Computed values

Formula & System & Method & Remark & Initial-state Zn 1s binding-energy shift (relative to its element's mean in the defect-free film) [eV] & Initial-state Zn 1s binding-energy shift (relative to the same atom without the defect) [eV] \\
\hline
a-GaZnO (Ga:Zn = 1:5) & Zn atom (bonded to 4 O; 3.42 Å from the defect) at an O vacancy holding two H (charge +2; as one H on metal and a hydroxyl; the missing O was bonded to 2 Ga and 1 Zn; nearest metals Ga at 1.7 Å, Zn at 2.0 Å, Ga at 2.9 Å, Zn at 3.0 Å and Ga at 3.3 Å) & r²SCAN & not checked against measurements; a learned potential made the glass; without the cell's charged background, about 0.2 eV higher per unit of positive charge; with the core hole its sign may differ & 0.17 & -0.01 \\
a-InZnO (In:Zn = 1:5) & Zn atom (bonded to 4 O; 2.32 Å from the defect) at an O vacancy holding two H (charge +2; as one H on metal and a hydroxyl; the missing O was bonded to 4 Zn; nearest metals Zn at 1.7 Å, Zn at 2.0 Å, Zn at 2.2 Å, Zn at 2.6 Å and In at 3.1 Å) & r²SCAN & not checked against measurements; a learned potential made the glass; includes a lasting rearrangement of the glass; without the cell's charged background, about 0.2 eV higher per unit of positive charge; with the core hole its sign may differ & 0.08 & 0.18 \\
amorphous Ga-Zn oxide (Ga:Zn = 1:1) & Zn atom (bonded to 4 O; 2.39 Å from the defect) at interstitial H (charge +1; as a hydroxyl; nearest metals Zn at 2.4 Å, Ga at 2.4 Å, Zn at 2.4 Å, Ga at 2.6 Å and Zn at 3.0 Å) & r²SCAN & not checked against measurements; a learned potential made the glass; without the cell's charged background, about 0.2 eV higher per unit of positive charge; with the core hole its sign may differ & 0.33 & 0.44 \\
a-GaZnO (Ga:Zn = 1:2) & Zn atom (bonded to 4 O; 2.71 Å from the defect) at interstitial H (charge -1; as a hydroxyl; nearest metals Zn at 2.4 Å, Zn at 2.4 Å, Zn at 2.7 Å, Zn at 2.9 Å and Ga at 3.3 Å) & r²SCAN & not checked against measurements; a learned potential made the glass; metals trap two of the electrons, and in HSE06 such forms are almost never as stable as charge +1; includes a lasting rearrangement of the glass; without the cell's charged background, about 0.2 eV higher per unit of positive charge; with the core hole its sign may differ & 0.16 & 0.26 \\
amorphous 5:1:6 indium-gallium-zinc oxide & Zn atom (neighbours O at 1.95, 2.01, 2.08, 2.09 and 2.33 Å; nearest metal Zn at 2.83 Å; 3.82 Å from the defect) at interstitial H (charge +1; as a hydroxyl; nearest metals In at 2.6 Å, Zn at 2.7 Å, In at 2.8 Å, In at 2.8 Å and Ga at 2.9 Å) & r²SCAN & not checked against measurements; a learned potential made the glass; without the cell's charged background, about 0.2 eV higher per unit of positive charge; with the core hole its sign may differ & 0.09 & 0.30 \\
amorphous 1:3:6 indium-gallium-zinc oxide & Zn atom (with a share of the trapped electrons; neighbours O at 2.00, 2.06 and 2.12 Å; nearest metal Ga at 2.55 Å; 2.35 Å from the defect) at interstitial H (charge -1; as a hydroxyl; nearest metals Ga at 2.3 Å, Zn at 2.3 Å, Zn at 2.6 Å, Zn at 2.7 Å and Zn at 2.8 Å) & r²SCAN & not checked against measurements; a learned potential made the glass; metals trap two of the electrons, and in HSE06 such forms are almost never as stable as charge +1; without the cell's charged background, about 0.2 eV higher per unit of positive charge; with the core hole its sign may differ & 0.60 & 0.54 \\
amorphous In-Ga-Zn oxide (In:Ga:Zn = 1:1:4) & Zn atom (bonded to 4 O; 2.59 Å from the defect) at interstitial H (charge +1; as a hydroxyl; nearest metals Zn at 2.4 Å, Ga at 2.4 Å, Zn at 2.6 Å, In at 2.7 Å and Ga at 3.3 Å) & r²SCAN & not checked against measurements; a learned potential made the glass; includes a lasting rearrangement of the glass; without the cell's charged background, about 0.2 eV higher per unit of positive charge; with the core hole its sign may differ & 0.30 & 0.15 \\
amorphous In-Zn oxide (In:Zn = 1:2) & Zn atom (bonded to 4 O; to 5 O without the defect; 3.47 Å from the defect) at interstitial H (charge -1; as a hydroxyl; nearest metals Zn at 2.3 Å, Zn at 2.4 Å, In at 2.8 Å, Zn at 3.0 Å and In at 3.0 Å) & r²SCAN & not checked against measurements; a learned potential made the glass; it may ionize in a larger cell; metals trap two of the electrons, and in HSE06 such forms are almost never as stable as charge +1; without the cell's charged background, about 0.2 eV higher per unit of positive charge; with the core hole its sign may differ & -0.08 & -0.14 \\
a-InZnO (In:Zn = 1:1) & Zn atom (bonded to 4 O; 3.31 Å from the defect) at an O vacancy (charge 0; the missing O was bonded to 3 In and 1 Zn; nearest metals Zn at 1.6 Å, In at 2.0 Å, In at 2.0 Å, In at 2.9 Å and In at 3.1 Å) & r²SCAN & not checked against measurements; a learned potential made the glass; with the core hole its sign may differ & 0.27 & 0.06 \\
amorphous 2:1:3 indium-gallium-zinc oxide & Zn atom (bonded to 4 O; 3.73 Å from the defect) at an O vacancy (charge +2; the missing O was bonded to 2 In and 2 Zn; nearest metals Zn at 2.1 Å, In at 2.3 Å, In at 2.3 Å, Zn at 2.4 Å and Zn at 3.5 Å) & r²SCAN & not checked against measurements; a learned potential made the glass; without the cell's charged background, about 0.2 eV higher per unit of positive charge; with the core hole its sign may differ & 0.19 & -0.03 \\
amorphous 2:1:2 indium-gallium-zinc oxide & Zn atom (bonded to 5 O; 2.53 Å from the defect) at interstitial H (charge +1; as a hydroxyl; nearest metals Zn at 2.5 Å, Zn at 2.6 Å, In at 2.8 Å, In at 2.8 Å and In at 3.2 Å) & r²SCAN & not checked against measurements; a learned potential made the glass; includes a lasting rearrangement of the glass; without the cell's charged background, about 0.2 eV higher per unit of positive charge; with the core hole its sign may differ & -0.35 & -0.11 \\
a-InZnO (In:Zn = 1:3) & Zn atom (bonded to 4 O; to 3 O without the defect; 3.92 Å from the defect) at interstitial H (charge +1; as a hydroxyl; nearest metals Zn at 2.4 Å, Zn at 2.5 Å, In at 2.6 Å, In at 2.9 Å and Zn at 2.9 Å) & r²SCAN & not checked against measurements; a learned potential made the glass; includes a lasting rearrangement of the glass; without the cell's charged background, about 0.2 eV higher per unit of positive charge; with the core hole its sign may differ & 0.37 & -0.44 \\